Simulation summary

* boundary diffusion of Mg in fcc Ir along the Σ11 (113)[11̄0] symmetric tilt boundary: r2SCAN meta-GGA (remark: this method missed its lab check) segregation energy from its most stable site in bulk Ir (negative if bound) -0.21 eV